Calculated properties

rock-salt TiN in Fm-3m, (001) surface, 8.5 Å film
functional: GGA-PBE
vacuum work function: 2.81 eV
measured: TiN (Fm-3m): work function = 4.6 eV

NiPtGeSi(010) surface in Pmc2$_{1}$, #26, film thickness 17.9 Å
functional: MACE-MPA-0 (machine-learned potential)
surface formation energy: 1.52 J m-2